First-principles data

Li₅TaO₅ (C2/m), -1.6% axial strain in the [100] direction; PET-MAD-S 1.6 (machine-learned potential); E_strain 1.243 meV per atom; σ (uniaxial, tension positive) -2.591 GPa
h-BN (P63/mmc), +2% uniaxial strain along [1-100]; LDA; E_strain 8.974 meV per atom; σ (uniaxial, tension positive) 16.77 GPa
Ti₄CN₃ (P4/mmm), +1% axial strain in the [001] direction; PET-OMAD-S (machine-learned potential); E_strain 1.517 meV per atom; σ (uniaxial, tension positive) 5.000 GPa
ordered MoS₀.₅Se₀.₅Te (P3m1), +2% biaxial strain parallel to (0001); r²SCAN+rVV10; E_strain 10.42 meV per atom; mean in-plane stress σ_∥ (positive = tensile) 3.710 GPa
ordered Cd₀.₅Hg₀.₅S (P3m1), -2.4% biaxial strain parallel to (10-10); Stillinger-Weber (force field); E_strain 11.20 meV per atom; mean in-plane stress σ_∥ (positive = tensile) -3.057 GPa
wurtzite CdSe (P63mc), +3% uniaxial strain along [0001], other dimensions held; optB88-vdW; E_strain 6.308 meV per atom; σ (uniaxial, tension positive) 2.214 GPa
InGa3Sb4 (Pmm2), +5.4% shear strain between [001] and [100]; PET-OMAD-S (machine-learned potential); E_strain 8.641 meV per atom; τ_shear 1.689 GPa
Cs₆OBr₄ (R-3c), -0.75% biaxial strain parallel to (10-10); PET-OMAD-S (machine-learned potential); E_strain 0.363 meV per atom; mean in-plane stress σ_∥ (positive = tensile) -0.183 GPa
Mg4SnSiO8 (F-43m), -0.8% biaxial strain in the (001) plane; SevenNet-0 (machine-learned potential); E_strain 0.949 meV per atom; mean in-plane stress σ_∥ (positive = tensile) -1.805 GPa
HfZrBr4Cl4 (P2), +3% uniaxial strain along [100]; CHGNet 0.3.0+D3(BJ) (machine-learned potential); E_strain 1.520 meV per atom; σ (uniaxial, tension positive) 0.540 GPa
Mn₂Fe₃ (Fmmm), -2.4% axial strain in the [010] direction; MEAM (force field); E_strain 3.989 meV per atom; σ (uniaxial, tension positive) -4.350 GPa
gallium(II) telluride, isolated sheet, uniaxial Δa/a_0 = +1.5% at fixed transverse dimensions, with a the shortest lattice vector; PBEsol; E_strain 1.309 meV per atom; uniaxial membrane stress (negative in compression) 0.886 N/m